## TaZrHf2S8 in P2/m, Bi at the Hf position (site 1 of 2), 1 of 4 replaced
rVV10 results
substitution energy: 4.84 eV

## (10-10) Sn2Cu3Ni6Sb surface in P-3m1, 3.6 Å slab
r2SCAN meta-GGA results
mean distance to the nearest neighbour: 2.397 Å
distance between the film's outermost nuclei: 2.825 Å
shortest distance between two atoms: 2.286 Å

## Ca2RhPd3Ge4 in P-4m2
optB88-vdW results
density of states within about 0.4 eV of the Fermi level: 0.478 states/eV per atom
shear modulus (Hill average): 28.75 GPa
Young's modulus (Hill average): 78.18 GPa
elastic constant C11: 118.4 GPa
elastic constant C12: 65.90 GPa
elastic constant C13: 85.69 GPa

## ordered W0.375Mo0.625 in P4mm, neutral interstitial H atom, supercell of 32 atoms, under tungsten-rich conditions
r2SCAN+SOC results
remark: doubtful: it includes the strain energy of another functional's geometry
formation energy: 0.67 eV

## Ta7Mo in R-3m
r2SCAN meta-GGA results
lattice constant a: 4.631 Å
lattice constant c: 22.86 Å
density: 15.99 g/cm³
mean distance to the nearest neighbour: 2.810 Å
shortest distance between two atoms: 2.796 Å

## NiB in I41/amd, (110) surface, 5.2 Å film
HSEsol results
work function: 5.50 eV

## Al2VTi in I4/mmm, neutral Al vacancy, periodic cell with 36 atoms
r2SCAN meta-GGA results
density of states within about 0.4 eV of the Fermi level: 0.689 states/eV per atom

## Au3Cu2Ge in P4/mmm, Pb substituting for Ge, 1 in 4
r2SCAN meta-GGA results
density of states within about 0.4 eV of the Fermi level: 0.302 states/eV per atom

## CsRbAuCl in R3m, (11-20) surface, 14.4 Å film
HSE06 hybrid DFT results
calculated smallest direct gap: 3.138 eV

## Pd2Al in I4/mmm
HISS results
calculated band gap: 0.00 eV

## (001) NiPdCo surface in C2/m, 10.1 Å slab
HSE06 hybrid DFT results
remark: doubtful: it includes the strain energy of another functional's geometry
surface energy: 1.48 J/m2

## MgIn2Ga in I-4m2, (110) surface, 4.4 Å film
r2SCAN meta-GGA results
surface energy: 0.58 J/m2